With r2SCAN+U, we obtain for AgNiCo3O8 (No. 12) a theoretical specific capacity for lithium insertion of 56 mAh/g and a V_avg for Li intercalation of 4.06 V.

With r2SCANh, we obtain for Y4P3 (R-3m) a formation energy from the elements of -1.61 eV/atom.

Calculations on KMn3O6 (No. 63) with DFT (PBE) yield a largest atomic magnetic moment of 3.17 μ_B and a spontaneous magnetization of 0.80 T.

With PBEsol+DMFT at 600 K with a fixed double counting, paramagnetic, we obtain for LaMn12B6 (No. 166) (double counting: fixed, kelvin: 600) a band gap of the paramagnetic state from DMFT of 0.0 eV, a mass renormalisation factor within DMFT of 1.8, a DMFT electronic specific heat coefficient per formula unit of 94.2 mJ/(mol K²), a largest long-lived local moment along one axis in paramagnetic DMFT of 0.8 μ_B and a maximum DMFT instantaneous local moment √⟨m_z²⟩ of 2.15 μ_B.